Computed values

fluorine grain boundary diffusion in fcc rhodium at the Σ9 (221)[1-10] symmetric tilt GB; PBEsol (remark: the same calculation in r2SCAN missed its lab check); energy of the segregated solute minus that at its most stable site in bulk Rh -1.27 eV